DFT results

Nb2Mn4O9 (P-3c1, No. 165)
functional: HSE06
computed minimum direct energy gap: 3.42 eV

Ca2Sn2AsP3 (C2)
functional: HSE06
computed minimum direct energy gap: 1.83 eV

CdAgO2 (P-1, No. 2)
functional: HSE06
computed minimum direct energy gap: 1.94 eV
bandgap calculated with spin–orbit coupling (SOC): 1.46 eV
ρ: 7.24 g/cm³
E_hull (compound itself excluded from the hull): 92 meV atom⁻¹

La2CoGaO6 (R-3)
functional: r2SCANh
computed minimum direct energy gap: 2.98 eV
ρ: 7.41 g/cm³
E_hull (compound itself excluded from the hull): -9 meV atom⁻¹

SrCaO4 (P4/mmm, No. 123)
functional: HSE06
computed minimum direct energy gap: 4.77 eV

Zr5SrO11 (Cmcm, No. 63)
functional: HSE06
computed minimum direct energy gap: 5.49 eV
bandgap calculated with spin–orbit coupling (SOC): 5.40 eV

Cd2HfO4 (C2/m)
functional: HSE06
computed minimum direct energy gap: 3.33 eV
bandgap calculated with spin–orbit coupling (SOC): 3.25 eV

NdNaBr4 (P-1, No. 2)
functional: HSE06
remark: 4f levels left out
computed minimum direct energy gap: 4.67 eV

WNiSrBaO6 (F-43m, No. 216)
functional: r2SCAN+U
computed minimum direct energy gap: 3.74 eV

Bi3AlS6 (P21/m)
functional: HSE06
computed minimum direct energy gap: 1.95 eV

InZnLiF6 (P321, No. 150)
functional: HSE06
computed minimum direct energy gap: 6.59 eV

Na2GeP2 (Ibam, No. 72)
functional: HSE06
computed minimum direct energy gap: 1.71 eV